Within r²SCAN+rVV10, HgZn$_2$Te$_3$ in Cc, monoclinic is found to have a bulk modulus of 49 GPa.